- Si4O5N2 film on the Si(001) substrate, Si atom (bonded to 1 O at 1.63 Å, 2 N at 1.71 to 1.72 Å and 1 Si at 2.42 Å; 1.4 Å from the defect's centre; 1.0 Å into the amorphous Si4O5N2 from the interface) at an N vacancy (charge 0; spin moment 1 μB; 0.4 Å into the amorphous Si4O5N2 from the interface) in a stack: PBEsol ΔSCF on HSE06 geometries (remark: atoms' shifts narrowly missed their lab check; one small model of the interface; the mean of any spin-split line; the frozen core made Si's shifts 12% too large in test molecules) Si 2p core-level shift relative to the same atom in the defect-free structure -0.25 eV
- 4H-SiC, substitutional Pt impurity at the Si site, 4H polytype, charge -1, spin 3/2, on the hexagonal site of Si, about C3v symmetry, nucleus: C with 4 Si at 1.87 to 1.90 Å, 4.8 Å from the atom with the most spin, mean of 3 alike: HSE06 hybrid DFT smallest-magnitude principal value of the ¹³C hyperfine tensor 3.31 MHz, ¹³C hyperfine principal value A2 (intermediate in magnitude) 3.33 MHz, largest-magnitude principal value of the ¹³C hyperfine tensor 5.10 MHz, core contribution to A_iso(¹³C) -0.42 MHz